First-principles data

Q: What does TASK give for Al2SiO5/GaN(0001) interface with a nearby oxygen vacancy (3.3 Å into the amorphous Al2SiO5 from interface 2, the N face, (000-1), of GaN against Al2SiO5, at a site bonded to 1 Al + 1 Si) (remark: one site in one model; shallow levels aren't counted; a nearby site is lower; a lower state of another sort isn't counted; includes a wider rearrangement of the stack; a lower structure may be missing)?
A: The stable charge with the Fermi level at the VBM of GaN is 2 e and the stable charge with the Fermi level at the CBM of GaN is 0.00 e.

Task: estimate the HSE result for an O vacancy in the near-interface region of SiO2 on polar-face GaN (2.5 Å into the amorphous SiO2 from interface 1, the Ga face, (0001), of GaN against SiO2) (remark: one site in one model; shallow levels aren't counted; the defect moves or rebonds away from this site).
Answer: stable charge with the Fermi level at the VBM of GaN 2 e and stable charge with the Fermi level at the CBM of GaN 0.00 e

Task: estimate the r²SCAN result for interstitial H near the interface of pseudomorphic Al0.5Ga0.5N on GaN(0001) (2.6 Å into the Al0.5Ga0.5N from interface 2, the N face, (000-1), of GaN against Al0.5Ga0.5N, bonded to 1 Ga + 1 N at charge +1, bonded to 1 Al + 2 Ga at charge -1) (remark: one site in one model; shallow levels aren't counted).
Answer: stable charge with the Fermi level at the VBM of GaN 1 e and stable charge with the Fermi level at the CBM of GaN -1 e

Q: What does r²SCAN give for an N vacancy decorated with 2 H atoms in the interfacial region of Al2O3 on GaN(0001) (4.1 Å into the GaN from interface 1, the Ga face, (0001), of GaN against Al2O3) (remark: one site in one model; shallow levels aren't counted)?
A: The stable charge with the Fermi level at the VBM of GaN is 3 e and the stable charge with the Fermi level at the CBM of GaN is 1 e.

Q: What does TASK give for a near-interface H interstitial at HfO2 on GaN(0001) (1.1 Å into the amorphous HfO2 from interface 1, the Ga face, (0001), of GaN against HfO2, bonded to 1 O at charge +1, bonded to 1 Ga + 1 Hf at charge -1) (remark: one site in one model; shallow levels aren't counted; its depth differs with its charge)?
A: The stable charge with the Fermi level at the VBM of GaN is 1 e and the stable charge with the Fermi level at the CBM of GaN is -1 e.

Q: What does TASK give for Mg_Ga near the Si3N4/GaN polar-face interfaces (0.9 Å into the GaN from interface 1, the Ga face, (0001), of GaN against Si3N4) (remark: one site in one model; shallow levels aren't counted)?
A: The stable charge with the Fermi level at the VBM of GaN is 0.00 e and the stable charge with the Fermi level at the CBM of GaN is -1 e.

Task: estimate the r²SCAN result for an Al vacancy in the interfacial region of pseudomorphic Al0.25Ga0.75N on GaN(0001) (1.0 Å into the Al0.25Ga0.75N from interface 2, the N face, (000-1), of GaN against Al0.25Ga0.75N, at a site bonded to 4 N) (remark: one site in one model; shallow levels aren't counted; the defect moves or rebonds away from this site).
Answer: stable charge with the Fermi level at the VBM of GaN 3 e and stable charge with the Fermi level at the CBM of GaN -3 e